DFT results

[r2SCAN+rVV10] La5Sb4S (space group R-3m): magnetic moment = 0.00 μB/atom
[r2SCAN+rVV10] NiRhAs6 (space group C2/m): magnetic moment = 0.00 μB/atom
[r2SCAN meta-GGA] MoZnAl2 (space group I4/mmm), (112) surface: work function = 4.46 eV
[r2SCAN meta-GGA] Ta6Zn7(0001) slab (space group R-3m): surface energy = 2.25 J/m2